crystal & space group & system & theory & remark & result \\
\hline
Fe3Sn & - & (0001) surface slab, approximately 8 Å thick, with Re on the outermost Sn sites & GGA-PBEsol & doubtful & average nearest-neighbor distance 2.453 angstrom; vertical distance between the top and bottom atoms 6.156 angstrom; distance from a substituted site to the nearest host atom in the film 2.432 angstrom \\
Zn3S2Se & Imm2 & (100) surface, 9.6 Å film & GGA-PBEsol & - & average nearest-neighbor distance 2.301 angstrom; height difference between the highest and lowest nuclei in the film 8.221 angstrom; minimum atomic pair distance r_min 2.245 angstrom \\
KBiS2 & R-3m & (11-20) surface, 8.2 Å film & r²SCAN & - & average nearest-neighbor distance 2.716 angstrom; height difference between the highest and lowest nuclei in the film 6.878 angstrom; minimum atomic pair distance r_min 2.555 angstrom \\
PdNiGe2 & P21/m & (010) surface, 3.5 Å film & GGA-PBEsol & - & average nearest-neighbor distance 2.344 angstrom; height difference between the highest and lowest nuclei in the film 2.936 angstrom; minimum atomic pair distance r_min 2.290 angstrom \\
monoclinic TaW5(100) & P2/m & thickness t = 8.2 Å & DFT-LDA & - & average nearest-neighbor distance 2.580 angstrom; height difference between the highest and lowest nuclei in the film 6.729 angstrom; minimum atomic pair distance r_min 2.469 angstrom \\
orthorhombic WMo(010) & Cmmm & thickness t = 4.5 Å & GGA-PBE & - & average nearest-neighbor distance 2.596 angstrom; height difference between the highest and lowest nuclei in the film 2.174 angstrom; minimum atomic pair distance r_min 2.508 angstrom \\
ZrCu2Cd & Fm-3m & (110) surface, 6.8 Å film & GGA-PBE & - & average nearest-neighbor distance 2.734 angstrom; height difference between the highest and lowest nuclei in the film 4.528 angstrom; minimum atomic pair distance r_min 2.683 angstrom \\
monoclinic Ti2SiGe(010) & P21/m & thickness t = 7.3 Å & GGA-PBEsol & - & average nearest-neighbor distance 2.479 angstrom; height difference between the highest and lowest nuclei in the film 5.879 angstrom; minimum atomic pair distance r_min 2.365 angstrom \\
orthorhombic CdZn3S4(010) & Amm2 & thickness t = 14.0 Å & GGA-PBEsol & - & average nearest-neighbor distance 2.280 angstrom; height difference between the highest and lowest nuclei in the film 13.13 angstrom; minimum atomic pair distance r_min 2.203 angstrom \\
MgO & F-43m & (110) surface, 11.4 Å film & r²SCAN & - & average nearest-neighbor distance 1.934 angstrom; height difference between the highest and lowest nuclei in the film 9.567 angstrom; minimum atomic pair distance r_min 1.868 angstrom \\
InNbSi2 & R3m & (11-20) surface, 3.4 Å film & GGA-PBEsol & - & average nearest-neighbor distance 2.561 angstrom; height difference between the highest and lowest nuclei in the film 2.566 angstrom; minimum atomic pair distance r_min 2.435 angstrom \\
L10 NiAu(110) & - & thickness t = 10.4 Å & GGA-PBE & - & average nearest-neighbor distance 2.631 angstrom; height difference between the highest and lowest nuclei in the film 8.392 angstrom; minimum atomic pair distance r_min 2.590 angstrom \\
PtSn2 & - & (111) film, about 11 Å thick, with Ag for the outermost Sn & GGA-PBEsol & - & average nearest-neighbor distance 2.667 angstrom; vertical distance between the top and bottom atoms 8.327 angstrom; distance from a substituted site to the nearest host atom in the film 2.729 angstrom \\
PtCu & - & (11-20) film, about 10 Å thick ({110} on the underlying cubic axes), with Ag for the outermost Cu & GGA-PBE & - & average nearest-neighbor distance 2.660 angstrom; vertical distance between the top and bottom atoms 8.697 angstrom; distance from a substituted site to the nearest host atom in the film 2.699 angstrom \\
trigonal Au2Ge2Te5(11-20) & P-3m1 & thickness t = 8.4 Å & GGA-PBE & - & average nearest-neighbor distance 2.748 angstrom; height difference between the highest and lowest nuclei in the film 6.662 angstrom; minimum atomic pair distance r_min 2.661 angstrom \\
δ′-Ti2N & I41/amd & (001) surface, 6.6 Å film & GGA-PBEsol & - & average nearest-neighbor distance 2.034 angstrom; height difference between the highest and lowest nuclei in the film 4.632 angstrom; minimum atomic pair distance r_min 1.978 angstrom \\
trigonal HfMoCN(11-20) & P3m1 & thickness t = 4.4 Å & DFT-LDA & - & average nearest-neighbor distance 2.056 angstrom; height difference between the highest and lowest nuclei in the film 3.010 angstrom; minimum atomic pair distance r_min 1.999 angstrom \\
orthorhombic Ni3Sn(100) & Pmmn & thickness t = 6.4 Å & GGA-PBE & - & average nearest-neighbor distance 2.569 angstrom; height difference between the highest and lowest nuclei in the film 4.554 angstrom; minimum atomic pair distance r_min 2.538 angstrom \\
tetragonal WCrO6 & P4/n & 2D slab, 1-layer & rev-vdW-DF2 & - & average nearest-neighbor distance 1.721 angstrom; vertical distance between the top and bottom atoms 8.457 angstrom; unit-cell edge length a 4.933 angstrom \\
LaSbTe & - & (100) surface slab, ~9 Å thick, indexed on the ordered crystal's axes, outermost Te replaced by P & GGA-PBEsol & - & average nearest-neighbor distance 2.860 angstrom; vertical distance between the top and bottom atoms 6.344 angstrom; distance from a substituted site to the nearest host atom in the film 2.727 angstrom \\
6R-TaSe2 & R3m & sheet, 4 layers & PBE+D3(BJ) & - & average nearest-neighbor distance 2.595 angstrom; vertical distance between the top and bottom atoms 21.89 angstrom; average interlayer spacing 6.178 angstrom \\
trigonal Cd2SeTe(11-20) & P3m1 & thickness t = 4.5 Å & GGA-PBE & - & average nearest-neighbor distance 2.645 angstrom; height difference between the highest and lowest nuclei in the film 2.986 angstrom; minimum atomic pair distance r_min 2.597 angstrom \\
rhombohedral InGaAsSb(11-20) & R3m & thickness t = 8.5 Å & DFT-LDA & - & average nearest-neighbor distance 2.538 angstrom; height difference between the highest and lowest nuclei in the film 7.576 angstrom; minimum atomic pair distance r_min 2.438 angstrom \\
rhombohedral PbSnSeTe(11-20) & R3m & thickness t = 4.4 Å & GGA-PBEsol & - & average nearest-neighbor distance 2.809 angstrom; height difference between the highest and lowest nuclei in the film 2.209 angstrom; minimum atomic pair distance r_min 2.729 angstrom \\